HSE run on Cs6AuSbPo (space group Imm2) finished: calculated E_gap = 0.93 eV
r²SCAN+rVV10 run on Ti₂NiBeGe₂ (space group P-4m2) finished: calculated E_gap = 0.00 eV
r²SCANh run on Cu₃Al₂Te₄I (space group I-4m2) finished: calculated E_gap = 1.73 eV
HSE run on Li4Cr3MoO8 (space group R-3m) finished: calculated E_gap = 2.99 eV
HSE run on CsKPt₃Se₄ (space group C2/c) finished: calculated E_gap = 2.10 eV
DD-r²SCANH with spin-orbit coupling run on RbLu(O₂)₂ (space group I-42d) finished: calculated E_gap = 7.64 eV
DD-r²SCANH with spin-orbit coupling run on Rb2NaScF6 (space group Fm-3m) finished: calculated E_gap = 13.05 eV
HSE run on Be₃MnTe₄ (space group I-42m) finished: calculated E_gap = 2.50 eV